First-principles data

WC predicts that the NbRh(101) surface (P4/mmm, No. 123) (9.1 Å thick film) (remark: doubtful: it includes the strain energy of another functional's geometry) has a surface energy of 2.46 J/m2.

SevenNet-0 (machine-learned potential) gives the MgSc6Ir5(001) surface (Immm, No. 71) (20.6 Å thick film) a surface energy of 1.34 J/m2.